With GGA-PBEsol, we obtain for monoclinic Ba4SnPbBi5 (Pm, No. 6) an electronic DOS in a window of about ±0.4 eV centered on the Fermi energy of 0.489 states/eV per atom, a Voigt–Reuss–Hill shear modulus of 15.87 GPa, a Hill-averaged Young's modulus of 41.36 GPa, a highest Γ-point phonon frequency of the simulation cell of 139.4 cm-1, a Ba4Sn2Bi5–Ba4Pb2Bi5 mixing energy (P2/m endmembers as reference) of 0.561 meV per atom and a Poisson's ratio (Hill) of 0.303. With GGA-PBEsol, we obtain for a neutral Cu-on-Au antisite (Cu_Au) (next to 8 Au and 2 Cu) in triclinic SrAu11Cu (P-1, No. 2) (calculated in a cell of 26 atoms) (remark: doubtful) an electronic DOS in a window of about ±0.4 eV centered on the Fermi energy of 0.268 states/eV per atom. With TASK, we obtain for Lu substituting for Cd in CdO (Fm-3m) (1 in 16) an electronic DOS in a window of about ±0.4 eV centered on the Fermi energy of 0.037 states/eV per atom. Calculations on tetragonal PdPtSn4 (P4/mmm, No. 123) with LAK yield an electronic DOS in a window of about ±0.4 eV centered on the Fermi energy of 0.382 states/eV per atom. Calculations on Hf incorporated on the Y sublattice (Hf_Y) (8-fold site) in hexagonal Y10Ga3As3 (P-62m, No. 189) (Hf doping level: 5%) with GGA-PBEsol yield an electronic DOS in a window of about ±0.4 eV centered on the Fermi energy of 0.798 states/eV per atom. Calculations on tetragonal Ti3MoWRh (I4/mmm, No. 139) with GGA-PBEsol yield an electronic DOS in a window of about ±0.4 eV centered on the Fermi energy of 0.974 states/eV per atom and a Ti3Mo2Rh–Ti3W2Rh mixing energy (P4/mmm endmembers as reference) of 2.879 meV per atom. Calculations on a neutral Cu-on-Sc antisite (Cu_Sc) (site 3 of 3) in tetragonal Sc5CuZn4 (P4/mmm, No. 123) (calculated in a cell of 40 atoms) with r2SCAN+rVV10 yield an electronic DOS in a window of about ±0.4 eV centered on the Fermi energy of 0.705 states/eV per atom. With r2SCAN+SOC, we obtain for Sb incorporated on the Si sublattice (Sb_Si) (next to 3 Fe, 1 Si and 5 Ti) in monoclinic FeTi2Si2 (C2/m, No. 12) (1 out of 12) (remark: doubtful: the average over energy may be far from the value at the Fermi level itself, and can even change the other way) an electronic DOS in a window of about ±0.4 eV centered on the Fermi energy of 0.607 states/eV per atom.